First-principles data

| Formula | Space group | Functional | Result |
|---|---|---|---|
| tetragonal Sr<sub>2</sub>CrZrO<sub>6</sub> | I4/m | r2SCAN+U | hole effective mass in the ab plane 6.5 m_e; hole effective mass along [001] 3.2 m_e |
| CsPuBr5 | P-1, No. 2 | r2SCAN+rVV10 | effective hole mass along a direction 3 degrees from the crystallographic b axis 0.90 m_e; m<sub>h</sub> at 10° to the (100) plane normal 6.2 m_e; effective mass of holes at 2° to the ab-plane normal 14 m_e |
| monoclinic Hf<sub>3</sub>TeBr<sub>7</sub> | Cm | r2SCAN+rVV10 | m*<sub>h</sub>,b 4.4 m_e; hole effective mass at 5° from the a axis 26 m_e |
| rhombohedral C<sub>12</sub>H<sub>18</sub>MoN<sub>6</sub>O<sub>3</sub> | R-3 | r2SCAN+rVV10 | hole effective mass in the ab plane 19 m_e; hole effective mass along [001] 26 m_e |
| Cm6TeO12 | R-3 | DFT (r2SCAN) | hole effective mass in the ab plane 10 m_e; hole effective mass along [001] 16 m_e |
| monoclinic Ag<sub>2</sub>HgSiSeS<sub>3</sub> | Cm | DFT (r2SCAN) | m*<sub>h</sub>,b 0.55 m_e; hole effective mass at 5° from the a axis 1.1 m_e; effective mass of holes at 5° to the ab-plane normal 7.2 m_e |
| Ba2IrO4 | P21/c | DFT (r2SCAN) | hole effective mass at 12° from the a axis 39 m_e |
| triclinic Sr<sub>3</sub>YCr<sub>2</sub>O<sub>8</sub> | P1 | r2SCAN+U | m<sub>h</sub>* along [1−10] 1.3 m_e; m<sub>h</sub>* along [110] 31 m_e |
| tetragonal Na<sub>2</sub>RaSnS<sub>4</sub> | I-42m | r2SCAN+rVV10 | hole effective mass in the ab plane 1.5 m_e; hole effective mass along [001] 1.2 m_e |
| Ag2AlF5 | Cmcm | DFT (r2SCAN) | hole effective mass along [001] 1.5 m_e; effective mass of holes in the a direction 31 m_e |
| orthorhombic CsSr<sub>4</sub>(BO<sub>3</sub>)<sub>3</sub> | Ama2 | DFT (r2SCAN) | effective mass of holes in the a direction 5.0 m_e; hole effective mass along [001] 9.9 m_e; m*<sub>h</sub>,b 27 m_e |
| triclinic C<sub>19</sub>H<sub>16</sub>F<sub>4</sub>O | P-1 | r2SCAN+rVV10 | hole effective mass at 25° from [1−10] 4.9 m_e; hole effective mass at 14° from [110] 11 m_e |
| orthorhombic K<sub>3</sub>Mn<sub>2</sub>Br<sub>3</sub>Cl<sub>4</sub> | Immm | r2SCAN+U+rVV10 | m*<sub>h</sub>,b 2.9 m_e; hole effective mass along [001] 5.8 m_e; effective mass of holes in the a direction 22 m_e |
| rhombohedral Ca<sub>2</sub>PbZrO<sub>6</sub> | R3 | DFT (r2SCAN) | hole effective mass in the ab plane 4.9 m_e; hole effective mass along [001] 3.9 m_e |
| tetragonal CaMg<sub>14</sub>CoO<sub>16</sub> | P4/mmm | r2SCAN+U | hole effective mass along [001] 4.8 m_e |
| CaLa2CrO6 | P-1 | r2SCAN+U | hole effective mass at 18° from [111] 7.9 m_e; hole effective mass at 7° from [1−10] 13 m_e; hole effective mass at 21° from [01−1] 16 m_e |